Calculated properties

AuZn3 (Pmm2, No. 25); DFT (PBEsol); energy of formation -0.14 eV/atom; vs measured: AuZn3 (Pm-3n): formation enthalpy -93.8 kJ/mol (298 K)
ordered CuAl0.5Ga0.5O2 (P-6m2, No. 187); r2SCAN+D3(BJ)-ATM; energy of formation -1.90 eV/atom
Co4Mn3Sn (P4/mmm, No. 123); SOGGA; energy of formation -0.02 eV/atom
Ru4Ta3Ti (I4/mmm, No. 139); DFT (r2SCAN); energy of formation -0.48 eV/atom